First-principles data

Calculations on an O atom (neighbours Zn at 2.04 Å (which has 4 O), In at 2.14 Å (6 O), In at 2.17 Å (6 O), In at 2.21 Å (6 O)) in amorphous In-Zn oxide (In:Zn = 2:1) (defect-free, quenched sample 8, 1 eV broadening, energy scale calibrated to ZnO's measured peak) with r2SCAN with half a core hole (remark: such values missed their lab check; a learned potential made the glass) yield a X-ray absorption onset E<sub>onset</sub> at the O K edge (0.25 Mb criterion) of 531.67 eV, a centroid energy of the O K-edge absorption spectrum between 528 and 548 eV of 538.66 eV, an O K-edge XANES peak energy (peak 1 of 4) of 533.6 eV, an energy of the 2nd of 4 peaks in the O K-edge XANES of 535.7 eV, an O K-edge XAS peak energy E<sub>peak</sub> (3rd of 4) of 537.7 eV and an oxygen K-edge absorption peak energy (4th of 4 peaks) of 540.0 eV. With r2SCAN with half a core hole, we obtain for an O atom (neighbours Ga at 1.86 Å (which has 4 O), Ga at 1.87 Å (4 O), Ga at 1.88 Å (4 O)) in amorphous Ga-Zn mixed oxide with a molar Ga-to-Zn ratio of 2:1 (defect-free quenched configuration #8, spectral broadening 1 eV, measured ZnO peak used as the energy calibration standard) (remark: such values missed their lab check; a learned potential made the glass) a X-ray absorption onset E<sub>onset</sub> at the O K edge (0.25 Mb criterion) of 533.59 eV, a centroid energy of the O K-edge absorption spectrum between 528 and 548 eV of 539.45 eV and a photon energy hν of the single maximum in the O K-edge photoabsorption cross-section of 538.2 eV. Calculations on an O atom (of a hydroxyl; neighbours In at 2.13 Å (which has 6 O), In at 2.24 Å (6 O); H at 0.975 Å; 0.98 Å from the defect) at interstitial H (charge +1; as a hydroxyl; nearest metals In at 2.6 Å, In at 2.6 Å, In at 2.8 Å, Zn at 2.9 Å and Zn at 3.1 Å) in amorphous In-Zn mixed oxide with a molar In-to-Zn ratio of 1:1 (smeared by 1 eV, energy axis anchored to the peak position measured for ZnO) with LAK with a full core hole on r2SCAN geometries (remark: such values missed their lab check; a learned potential made the glass) yield a X-ray absorption onset E<sub>onset</sub> at the O K edge (0.25 Mb criterion) of 533.07 eV, a centroid energy of the O K-edge absorption spectrum between 528 and 548 eV of 538.94 eV and a photon energy hν of the single maximum in the O K-edge photoabsorption cross-section of 537.0 eV. With r2SCAN with a full core hole, we obtain for an O atom (neighbours In at 2.12 Å (which has 5 O), In at 2.18 Å (5 O), In at 2.19 Å (5 O), In at 2.23 Å (6 O); 2.71 Å from the defect) at an O vacancy (charge +2; the missing O was bonded to 2 In, 1 Ga and 1 Zn; nearest metals In at 2.3 Å, In at 2.5 Å, Ga at 2.5 Å, Zn at 2.5 Å and In at 3.3 Å) in amorphous In-Ga-Zn oxide (In:Ga:Zn = 1:2:1) (1 eV broadening, energy scale calibrated to ZnO's measured peak) (remark: such values missed their lab check; a learned potential made the glass) a X-ray absorption onset E<sub>onset</sub> at the O K edge (0.25 Mb criterion) of 531.41 eV, a centroid energy of the O K-edge absorption spectrum between 528 and 548 eV of 538.16 eV, an O K-edge XANES peak energy (peak 1 of 2) of 532.6 eV and an energy of the 2nd of 2 peaks in the O K-edge XANES of 541.0 eV. With r2SCAN with half a core hole, we obtain for the mean spectrum of 56 random O atoms in amorphous Ga-Zn oxide (Ga:Zn = 1:2) (defect-free, 1 eV broadening, energy scale calibrated to ZnO's measured peak) (remark: such values missed their lab check; a learned potential made the glass) a X-ray absorption onset E<sub>onset</sub> at the O K edge (0.25 Mb criterion) of 532.37 eV, a centroid energy of the O K-edge absorption spectrum between 528 and 548 eV of 539.03 eV and a photon energy hν of the single maximum in the O K-edge photoabsorption cross-section of 536.9 eV. With r2SCAN with half a core hole, we obtain for an O atom (neighbours Zn at 2.07 Å (which has 4 O), In at 2.16 Å (5 O), In at 2.19 Å (6 O), In at 2.33 Å (6 O)) in amorphous In-Zn oxide (In:Zn = 5:1) (defect-free, quenched sample 3, 1 eV broadening, energy scale calibrated to ZnO's measured peak) (remark: such values missed their lab check; a learned potential made the glass) a X-ray absorption onset E<sub>onset</sub> at the O K edge (0.25 Mb criterion) of 531.57 eV, a centroid energy of the O K-edge absorption spectrum between 528 and 548 eV of 538.13 eV, an O K-edge XANES peak energy (peak 1 of 2) of 534.4 eV and an energy of the 2nd of 2 peaks in the O K-edge XANES of 539.3 eV. Calculations on an O atom (neighbours Zn at 2.03 Å (which has 4 O), Zn at 2.03 Å (4 O), In at 2.16 Å (6 O), In at 2.16 Å (5 O)) in amorphous In-Ga-Zn oxide (In:Ga:Zn = 1:3:6) (defect-free, quenched sample 6, 1 eV broadening, energy scale calibrated to ZnO's measured peak) with r2SCAN with a full core hole (remark: such values missed their lab check; a learned potential made the glass) yield a X-ray absorption onset E<sub>onset</sub> at the O K edge (0.25 Mb criterion) of 531.92 eV, a centroid energy of the O K-edge absorption spectrum between 528 and 548 eV of 538.12 eV, an O K-edge XANES peak energy (peak 1 of 3) of 533.4 eV, an energy of the 2nd of 3 peaks in the O K-edge XANES of 537.5 eV and an O K-edge XAS peak energy E<sub>peak</sub> (3rd of 3) of 544.6 eV. Calculations on an O atom (of a hydroxyl; neighbours Zn at 2.00 Å (which has 4 O), Zn at 2.06 Å (4 O), Zn at 2.11 Å (4 O); H at 0.987 Å; 0.99 Å from the defect) at interstitial H (charge +1; as a hydroxyl; nearest metals Zn at 2.4 Å, Zn at 2.4 Å, Zn at 2.7 Å, In at 2.8 Å and Ga at 2.9 Å) in low-density amorphous InGaZnO<sub>4</sub> (5.24 g/cm³) (smeared by 1 eV, energy axis anchored to the peak position measured for ZnO) with r2SCAN with half a core hole (remark: such values missed their lab check; a learned potential made the glass; includes a lasting rearrangement of the glass) yield a X-ray absorption onset E<sub>onset</sub> at the O K edge (0.25 Mb criterion) of 533.89 eV, a centroid energy of the O K-edge absorption spectrum between 528 and 548 eV of 540.23 eV and a photon energy hν of the single maximum in the O K-edge photoabsorption cross-section of 540.7 eV. Calculations on an O atom (neighbours Zn at 1.99 Å (which has 4 O), Zn at 2.02 Å (4 O), Zn at 2.02 Å (4 O), In at 2.21 Å (5 O); 2.44 Å from the defect) at an O vacancy (charge +2; the missing O was bonded to 2 In and 2 Zn; nearest metals Zn at 2.0 Å, In at 2.4 Å, Zn at 2.6 Å, In at 2.9 Å and Zn at 3.3 Å) in amorphous In-Zn oxide (In:Zn = 1:5) (1 eV broadening, energy scale calibrated to ZnO's measured peak) with r2SCAN with half a core hole (remark: such values missed their lab check; a learned potential made the glass) yield a X-ray absorption onset E<sub>onset</sub> at the O K edge (0.25 Mb criterion) of 530.93 eV, a centroid energy of the O K-edge absorption spectrum between 528 and 548 eV of 538.64 eV, an O K-edge XANES peak energy (peak 1 of 4) of 532.0 eV, an energy of the 2nd of 4 peaks in the O K-edge XANES of 534.6 eV, an O K-edge XAS peak energy E<sub>peak</sub> (3rd of 4) of 539.0 eV and an oxygen K-edge absorption peak energy (4th of 4 peaks) of 546.0 eV. Calculations on an O atom (neighbours Zn at 1.84 Å (which has 4 O), Zn at 1.85 Å (4 O), Zn at 1.94 Å (4 O)) in amorphous Ga-Zn mixed oxide with a molar Ga-to-Zn ratio of 1:1 (defect-free quenched configuration #1, spectral broadening 1 eV, measured ZnO peak used as the energy calibration standard) with r2SCAN with a full core hole (remark: such values missed their lab check; a learned potential made the glass) yield a X-ray absorption onset E<sub>onset</sub> at the O K edge (0.25 Mb criterion) of 531.82 eV, a centroid energy of the O K-edge absorption spectrum between 528 and 548 eV of 538.58 eV, an O K-edge XANES peak energy (peak 1 of 4) of 535.0 eV, an energy of the 2nd of 4 peaks in the O K-edge XANES of 537.3 eV, an O K-edge XAS peak energy E<sub>peak</sub> (3rd of 4) of 542.1 eV and an oxygen K-edge absorption peak energy (4th of 4 peaks) of 545.1 eV. With r2SCAN with a full core hole, we obtain for the O atom (of those within 4 Å) whose 1s level changes most at an O vacancy (charge 0) in amorphous InGaZnO_x (In/Ga/Zn molar ratio 1/3/2) (remark: such values missed their lab check; a learned potential made the glass; some sites include a lasting rearrangement of the glass) a mean O K-edge NEXAFS onset of the 4 sites having 1 In, 2 Ga and 1 Zn as bonded neighbours (threshold of 0.25 Mb, spectra broadened by 1 eV and calibrated to the experimental peak of ZnO) of 532.24 eV, a mean O K-edge NEXAFS onset of the 3 sites having 1 In, 1 Ga and 1 Zn as bonded neighbours (threshold of 0.25 Mb, spectra broadened by 1 eV and calibrated to the experimental peak of ZnO) of 532.02 eV, a site-averaged O K-edge XANES centroid (32 sites, range 528–548 eV, broadening 1 eV, aligned to the experimental ZnO peak) of 538.68 eV, an O K-edge XANES centroid energy (min. of 32 sites, range 528–548 eV, broadening 1 eV, calibrated to the expt. ZnO peak) of 538.27 eV and a spectral centre of mass of the O K-edge absorption (528 to 548 eV, 1 eV smearing, calibrated using the measured peak of ZnO, maximum among 32 sites) of 539.21 eV. Calculations on an O atom (neighbours Ga at 1.81 Å (which has 4 O), Ga at 1.86 Å (4 O), Ga at 1.93 Å (5 O)) in amorphous In-Ga mixed oxide with a molar In-to-Ga ratio of 1:5 (defect-free quenched configuration #5, spectral broadening 1 eV, measured ZnO peak used as the energy calibration standard) with r2SCAN with half a core hole (remark: such values missed their lab check; a learned potential made the glass) yield a X-ray absorption onset E<sub>onset</sub> at the O K edge (0.25 Mb criterion) of 533.31 eV, a centroid energy of the O K-edge absorption spectrum between 528 and 548 eV of 539.72 eV, an O K-edge XANES peak energy (peak 1 of 3) of 535.5 eV, an energy of the 2nd of 3 peaks in the O K-edge XANES of 538.2 eV and an O K-edge XAS peak energy E<sub>peak</sub> (3rd of 3) of 544.4 eV. Calculations on an O atom (neighbours Ga at 1.82 Å (which has 4 O), In at 2.05 Å (5 O), In at 2.15 Å (6 O); 1.91 Å from the defect) at an O vacancy (charge +2; the missing O was bonded to 2 In, 1 Ga and 1 Zn; nearest metals In at 2.3 Å, In at 2.6 Å, Zn at 2.7 Å, Ga at 2.7 Å and In at 3.4 Å) in amorphous InGaZnO_x (In/Ga/Zn molar ratio 2/3/1) (smeared by 1 eV, energy axis anchored to the peak position measured for ZnO) with r2SCAN with a full core hole (remark: such values missed their lab check; a learned potential made the glass) yield a X-ray absorption onset E<sub>onset</sub> at the O K edge (0.25 Mb criterion) of 531.84 eV, a centroid energy of the O K-edge absorption spectrum between 528 and 548 eV of 538.61 eV, an O K-edge XANES peak energy (peak 1 of 5) of 533.6 eV, an energy of the 2nd of 5 peaks in the O K-edge XANES of 535.2 eV, an O K-edge XAS peak energy E<sub>peak</sub> (3rd of 5) of 538.8 eV and an oxygen K-edge absorption peak energy (4th of 5 peaks) of 540.1 eV. With r2SCAN with a full core hole, we obtain for an O atom (neighbours Ga at 1.86 Å (which has 4 O), In at 2.24 Å (5 O), In at 2.26 Å (7 O), In at 2.32 Å (5 O)) in amorphous In-Ga-Zn oxide (In:Ga:Zn = 3:2:1) (defect-free, quenched sample 6, 1 eV broadening, energy scale calibrated to ZnO's measured peak) (remark: such values missed their lab check; a learned potential made the glass) a X-ray absorption onset E<sub>onset</sub> at the O K edge (0.25 Mb criterion) of 531.66 eV, a centroid energy of the O K-edge absorption spectrum between 528 and 548 eV of 538.56 eV, an O K-edge XANES peak energy (peak 1 of 3) of 533.2 eV, an energy of the 2nd of 3 peaks in the O K-edge XANES of 537.1 eV and an O K-edge XAS peak energy E<sub>peak</sub> (3rd of 3) of 539.6 eV. With r2SCAN with half a core hole, we obtain for an O atom (neighbours Zn at 1.92 Å (which has 4 O), Zn at 1.94 Å (3 O), Zn at 2.05 Å (4 O), In at 2.14 Å (6 O); 2.52 Å from the defect) at an O vacancy (charge 0; the missing O was bonded to 2 In and 2 Zn; nearest metals Zn at 1.7 Å, In at 1.8 Å, In at 2.1 Å, Zn at 2.9 Å and Zn at 3.5 Å) in amorphous In-Zn mixed oxide with a molar In-to-Zn ratio of 1:2 (smeared by 1 eV, energy axis anchored to the peak position measured for ZnO) (remark: such values missed their lab check; a learned potential made the glass; it may ionize in a larger cell) a X-ray absorption onset E<sub>onset</sub> at the O K edge (0.25 Mb criterion) of 531.74 eV, a centroid energy of the O K-edge absorption spectrum between 528 and 548 eV of 538.99 eV, an O K-edge XANES peak energy (peak 1 of 4) of 533.8 eV, an energy of the 2nd of 4 peaks in the O K-edge XANES of 536.9 eV, an O K-edge XAS peak energy E<sub>peak</sub> (3rd of 4) of 539.1 eV and an oxygen K-edge absorption peak energy (4th of 4 peaks) of 545.9 eV. Calculations on an O atom (neighbours Ga at 1.82 Å (which has 4 O), Ga at 1.85 Å (4 O), In at 2.17 Å (5 O)) in amorphous In-Ga-Zn oxide (In:Ga:Zn = 3:1:2) (defect-free, quenched sample 5, 1 eV broadening, energy scale calibrated to ZnO's measured peak) with r2SCAN with a full core hole (remark: such values missed their lab check; a learned potential made the glass) yield a X-ray absorption onset E<sub>onset</sub> at the O K edge (0.25 Mb criterion) of 532.62 eV, a centroid energy of the O K-edge absorption spectrum between 528 and 548 eV of 538.59 eV, an O K-edge XANES peak energy (peak 1 of 2) of 536.2 eV and an energy of the 2nd of 2 peaks in the O K-edge XANES of 544.9 eV. With r2SCAN with a full core hole, we obtain for an O atom (of a hydroxyl; neighbours Ga at 1.98 Å (which has 4 O), Zn at 2.26 Å (5 O), In at 2.28 Å (6 O); H at 1.016 Å; 1.02 Å from the defect) at interstitial H (charge +1; as a hydroxyl; nearest metals Ga at 2.3 Å, Zn at 2.5 Å, In at 2.7 Å, Ga at 2.7 Å and Zn at 2.8 Å) in amorphous InGaZnO_x (In/Ga/Zn molar ratio 2/1/1) (smeared by 1 eV, energy axis anchored to the peak position measured for ZnO) (remark: such values missed their lab check; a learned potential made the glass) a X-ray absorption onset E<sub>onset</sub> at the O K edge (0.25 Mb criterion) of 533.58 eV, a centroid energy of the O K-edge absorption spectrum between 528 and 548 eV of 539.45 eV, an O K-edge XANES peak energy (peak 1 of 3) of 536.7 eV, an energy of the 2nd of 3 peaks in the O K-edge XANES of 538.9 eV and an O K-edge XAS peak energy E<sub>peak</sub> (3rd of 3) of 545.3 eV. Calculations on an O atom (neighbours Ga at 2.00 Å (which has 5 O), Zn at 2.01 Å (4 O), In at 2.06 Å (4 O), Zn at 2.06 Å (4 O); 1.72 Å from the defect) at an O vacancy (charge +2; the missing O was bonded to 2 In and 2 Zn; nearest metals Zn at 2.2 Å, In at 2.2 Å, Zn at 2.6 Å, In at 2.6 Å and Ga at 3.3 Å) in amorphous InGaZnO_x (In/Ga/Zn molar ratio 5/1/6) (smeared by 1 eV, energy axis anchored to the peak position measured for ZnO) with LAK with a full core hole on r2SCAN geometries (remark: such values missed their lab check; a learned potential made the glass) yield a X-ray absorption onset E<sub>onset</sub> at the O K edge (0.25 Mb criterion) of 531.55 eV, a centroid energy of the O K-edge absorption spectrum between 528 and 548 eV of 538.30 eV and a photon energy hν of the single maximum in the O K-edge photoabsorption cross-section of 535.5 eV. With r2SCAN with half a core hole, we obtain for an O atom (neighbours Ga at 1.81 Å (which has 4 O), Ga at 1.88 Å (4 O), Ga at 1.88 Å (5 O)) in amorphous Ga-Zn mixed oxide with a molar Ga-to-Zn ratio of 5:1 (defect-free quenched configuration #5, spectral broadening 1 eV, measured ZnO peak used as the energy calibration standard) (remark: such values missed their lab check; a learned potential made the glass) a X-ray absorption onset E<sub>onset</sub> at the O K edge (0.25 Mb criterion) of 533.32 eV, a centroid energy of the O K-edge absorption spectrum between 528 and 548 eV of 539.65 eV, an O K-edge XANES peak energy (peak 1 of 2) of 536.3 eV and an energy of the 2nd of 2 peaks in the O K-edge XANES of 538.3 eV. Calculations on an O atom (neighbours In at 2.11 Å (which has 5 O), In at 2.16 Å (5 O), In at 2.26 Å (5 O), In at 2.52 Å (6 O)) in amorphous InGaZnO_x (In/Ga/Zn molar ratio 3/1/1) (defect-free quenched configuration #8, spectral broadening 1 eV, measured ZnO peak used as the energy calibration standard) with LAK with a full core hole on r2SCAN geometries (remark: such values missed their lab check; a learned potential made the glass) yield a X-ray absorption onset E<sub>onset</sub> at the O K edge (0.25 Mb criterion) of 530.93 eV, a centroid energy of the O K-edge absorption spectrum between 528 and 548 eV of 538.06 eV, an O K-edge XANES peak energy (peak 1 of 4) of 532.8 eV, an energy of the 2nd of 4 peaks in the O K-edge XANES of 535.7 eV, an O K-edge XAS peak energy E<sub>peak</sub> (3rd of 4) of 538.3 eV and an oxygen K-edge absorption peak energy (4th of 4 peaks) of 544.2 eV. Calculations on an O atom (neighbours Ga at 1.86 Å (which has 5 O), In at 2.07 Å (4 O), In at 2.16 Å (5 O); 2.78 Å from the defect) at an O vacancy (charge 0; the missing O was bonded to 3 In and 1 Ga; nearest metals Ga at 1.6 Å, In at 2.1 Å, In at 2.3 Å, In at 2.6 Å and In at 3.2 Å) in amorphous In-Ga mixed oxide with a molar In-to-Ga ratio of 1:1 (smeared by 1 eV, energy axis anchored to the peak position measured for ZnO) with r2SCAN with half a core hole (remark: such values missed their lab check; a learned potential made the glass) yield a X-ray absorption onset E<sub>onset</sub> at the O K edge (0.25 Mb criterion) of 531.30 eV, a centroid energy of the O K-edge absorption spectrum between 528 and 548 eV of 538.65 eV, an O K-edge XANES peak energy (peak 1 of 2) of 533.9 eV and an energy of the 2nd of 2 peaks in the O K-edge XANES of 538.7 eV. With LAK with a full core hole on r2SCAN geometries, we obtain for an O atom (neighbours Ga at 1.79 Å (which has 4 O), Zn at 1.92 Å (4 O), Zn at 1.93 Å (4 O)) in amorphous Ga-Zn mixed oxide with a molar Ga-to-Zn ratio of 1:5 (defect-free quenched configuration #2, spectral broadening 1 eV, measured ZnO peak used as the energy calibration standard) (remark: such values missed their lab check; a learned potential made the glass) a X-ray absorption onset E<sub>onset</sub> at the O K edge (0.25 Mb criterion) of 531.97 eV, a centroid energy of the O K-edge absorption spectrum between 528 and 548 eV of 538.62 eV, an O K-edge XANES peak energy (peak 1 of 2) of 536.3 eV and an energy of the 2nd of 2 peaks in the O K-edge XANES of 543.9 eV. With r2SCAN with a full core hole, we obtain for an O atom (of a hydroxyl; neighbours Zn at 1.97 Å (which has 4 O), Zn at 2.00 Å (4 O), Zn at 2.38 Å (4 O); H at 0.982 Å; 0.98 Å from the defect) at interstitial H (charge +1; as a hydroxyl; nearest metals Zn at 2.3 Å, Zn at 2.4 Å, Ga at 2.8 Å, Zn at 3.1 Å and Ga at 3.2 Å) in amorphous InGaZnO_x (In/Ga/Zn molar ratio 1/1/2) (smeared by 1 eV, energy axis anchored to the peak position measured for ZnO) (remark: such values missed their lab check; a learned potential made the glass) a X-ray absorption onset E<sub>onset</sub> at the O K edge (0.25 Mb criterion) of 533.28 eV, a centroid energy of the O K-edge absorption spectrum between 528 and 548 eV of 539.55 eV, an O K-edge XANES peak energy (peak 1 of 2) of 537.1 eV and an energy of the 2nd of 2 peaks in the O K-edge XANES of 541.2 eV. Calculations on an O atom (neighbours Ga at 1.90 Å (which has 5 O), In at 2.03 Å (4 O), In at 2.04 Å (5 O)) in amorphous In-Ga mixed oxide with a molar In-to-Ga ratio of 2:1 (defect-free quenched configuration #1, spectral broadening 1 eV, measured ZnO peak used as the energy calibration standard) with r2SCAN with a full core hole (remark: such values missed their lab check; a learned potential made the glass) yield a X-ray absorption onset E<sub>onset</sub> at the O K edge (0.25 Mb criterion) of 531.84 eV, a centroid energy of the O K-edge absorption spectrum between 528 and 548 eV of 538.87 eV, an O K-edge XANES peak energy (peak 1 of 4) of 533.2 eV, an energy of the 2nd of 4 peaks in the O K-edge XANES of 538.0 eV, an O K-edge XAS peak energy E<sub>peak</sub> (3rd of 4) of 541.5 eV and an oxygen K-edge absorption peak energy (4th of 4 peaks) of 546.6 eV. With r2SCAN with a full core hole, we obtain for an O atom (of a hydroxyl; neighbours Ga at 2.01 Å (which has 5 O), Ga at 2.12 Å (6 O), In at 2.26 Å (5 O); H at 0.989 Å; 0.99 Å from the defect) at interstitial H (charge +1; as a hydroxyl; nearest metals Ga at 2.4 Å, Ga at 2.5 Å, Ga at 2.6 Å, Ga at 2.6 Å and In at 2.7 Å) in amorphous InGaZnO_x (In/Ga/Zn molar ratio 1/4/1) (smeared by 1 eV, energy axis anchored to the peak position measured for ZnO) (remark: such values missed their lab check; a learned potential made the glass) a X-ray absorption onset E<sub>onset</sub> at the O K edge (0.25 Mb criterion) of 533.92 eV, a centroid energy of the O K-edge absorption spectrum between 528 and 548 eV of 539.74 eV, an O K-edge XANES peak energy (peak 1 of 2) of 536.9 eV and an energy of the 2nd of 2 peaks in the O K-edge XANES of 540.7 eV. With r2SCAN with half a core hole, we obtain for an O atom (of a hydroxyl; neighbours Ga at 1.96 Å (which has 5 O), In at 2.23 Å (6 O); H at 0.971 Å; 0.97 Å from the defect) at interstitial H (charge +1; as a hydroxyl; nearest metals Ga at 2.5 Å, Ga at 2.7 Å, Ga at 2.7 Å, In at 2.7 Å and Ga at 3.3 Å) in amorphous In-Ga mixed oxide with a molar In-to-Ga ratio of 1:2 (smeared by 1 eV, energy axis anchored to the peak position measured for ZnO) (remark: such values missed their lab check; a learned potential made the glass) a X-ray absorption onset E<sub>onset</sub> at the O K edge (0.25 Mb criterion) of 533.91 eV, a centroid energy of the O K-edge absorption spectrum between 528 and 548 eV of 540.11 eV, an O K-edge XANES peak energy (peak 1 of 3) of 535.9 eV, an energy of the 2nd of 3 peaks in the O K-edge XANES of 538.7 eV and an O K-edge XAS peak energy E<sub>peak</sub> (3rd of 3) of 542.8 eV. With r2SCAN with a full core hole, we obtain for an O atom (neighbours Zn at 1.93 Å (which has 4 O), Zn at 1.93 Å (4 O), Zn at 1.93 Å (4 O)) in amorphous InGaZnO_x (In/Ga/Zn molar ratio 2/1/3) (defect-free quenched configuration #2, spectral broadening 1 eV, measured ZnO peak used as the energy calibration standard) (remark: such values missed their lab check; a learned potential made the glass) a X-ray absorption onset E<sub>onset</sub> at the O K edge (0.25 Mb criterion) of 531.61 eV, a centroid energy of the O K-edge absorption spectrum between 528 and 548 eV of 538.40 eV, an O K-edge XANES peak energy (peak 1 of 2) of 536.8 eV and an energy of the 2nd of 2 peaks in the O K-edge XANES of 540.3 eV. Calculations on an O atom (neighbours In at 2.09 Å (which has 4 O), In at 2.22 Å (6 O), In at 2.24 Å (6 O), In at 2.45 Å (6 O)) in amorphous In<sub>2</sub>O<sub>3</sub> (defect-free quenched configuration #7, spectral broadening 1 eV, measured ZnO peak used as the energy calibration standard) with r2SCAN with half a core hole (remark: such values missed their lab check; a learned potential made the glass) yield a X-ray absorption onset E<sub>onset</sub> at the O K edge (0.25 Mb criterion) of 531.26 eV, a centroid energy of the O K-edge absorption spectrum between 528 and 548 eV of 537.97 eV, an O K-edge XANES peak energy (peak 1 of 2) of 534.0 eV and an energy of the 2nd of 2 peaks in the O K-edge XANES of 538.1 eV. With r2SCAN with half a core hole, we obtain for an O atom (neighbours Zn at 2.00 Å (which has 4 O), Zn at 2.00 Å (4 O), Zn at 2.09 Å (4 O), In at 2.16 Å (5 O); 3.21 Å from the defect) at an O vacancy (charge 0; the missing O was bonded to 2 In and 2 Zn; nearest metals In at 1.5 Å, In at 2.0 Å, Zn at 2.5 Å, Zn at 2.9 Å and Zn at 3.0 Å) in amorphous In-Zn mixed oxide with a molar In-to-Zn ratio of 1:3 (smeared by 1 eV, energy axis anchored to the peak position measured for ZnO) (remark: such values missed their lab check; a learned potential made the glass; includes a lasting rearrangement of the glass) a X-ray absorption onset E<sub>onset</sub> at the O K edge (0.25 Mb criterion) of 531.81 eV, a centroid energy of the O K-edge absorption spectrum between 528 and 548 eV of 538.38 eV, an O K-edge XANES peak energy (peak 1 of 3) of 533.8 eV, an energy of the 2nd of 3 peaks in the O K-edge XANES of 535.7 eV and an O K-edge XAS peak energy E<sub>peak</sub> (3rd of 3) of 544.9 eV.